CsPt₂Rb₃Sb₄ (space group Amm2); r2SCAN; formation energy -0.60 eV per atom
CoPt2 (space group I4/mmm); PET-OMat-S (machine-learned potential); volume 14.2 Å³ per atom
Cd₃Tl₃Zr (space group R3m), 2/2 superlattice; r2SCAN; density 9.686 g/cm³; mean distance to the nearest neighbour 3.041 Å; lattice constant a 6.339 Å; lattice constant c 30.79 Å; mean distance from Tl to its 10 nearest neighbours 3.193 Å; mean distance from Cd to its 10 nearest neighbours 3.130 Å
HfInN2 (space group P4/mmm), 3 + 3 superlattice; r2SCAN; volume 12.2 Å³ per atom
AsGaHRb (space group P6₃mc); PBE0; calculated band gap 2.42 eV
CaIr₂O₆Sr (space group C2/m), 2/2 superlattice; r2SCAN; formation energy -1.87 eV per atom
CuNi₅Sb₂ (space group R-3m); HSE06; calculated band gap 0.00 eV
AgH₄Li₃Se₄ (space group P2); HSEsol; mean electron effective mass 0.35 electron masses